1. BaCu6SeTe6 (space group P2): HSE06 calculated largest energy gap near the Fermi level 0.493 eV, calculated energy gap between occupied and unoccupied states 0.493 eV
2. trigonal Al3Cu2 (space group P-3m1), substitutional Ca on the Cu site, 1 in every 12 substituted: MACE-MPA-0 (machine-learned potential) substitution energy 1.21 eV
3. PtIn2 (space group Fm-3m), Cr substituting for Pt, 1 in 8: r2SCAN substitution energy 2.75 eV
4. orthorhombic AlLaO6Ru2 (space group Pmn21), substitutional Hf on the La site, 1 in every 4 substituted: r2SCAN density of states N(E) averaged over approximately E_F ± 0.4 eV 0.563 states/eV per atom
5. YAlSi (space group P-62m), (10-10) surface, 18.1 Å film: r2SCAN surface energy σ 1.23 J m⁻²
6. tetragonal AsCuO4 (space group I41md): PBEsol+DMFT largest long-lived d-shell local moment in the paramagnetic state 0.229 μB, largest instantaneous d-shell magnetic moment 0.997 μB, ratio of the quasiparticle effective mass to the band mass 1.557
7. tetragonal Al4CuPtTi2 (space group P4/mmm): mTASK calculated E_gap 0.00 eV
8. triclinic MoO6TaV2 (space group P1), substitutional N on the O site (site 2 of 2), 1 in every 18 substituted: HSE06 (remark: doubtful: it includes the strain energy of another functional's geometry) substitution energy 2.87 eV